First-principles data

According to PBEsol, body-centered cubic Au (remark: doubtful) has a mean distance to the nearest neighbour of 2.809 Å and a mean distance from the Au site to its 8 nearest neighbours of 2.809 Å.

According to PET-OMat-S (machine-learned potential), Ni$_2$CoRu in #216 (remark: without LO-TO splitting) has a highest zone-center phonon frequency of 238 cm-1.

According to HSE06@PBE, GaYN$_2$ in #26 has a computed smallest direct gap of 2.341 eV.

According to PBE0, SnSO$_5$ in #62 has a computed band gap of 2.55 eV.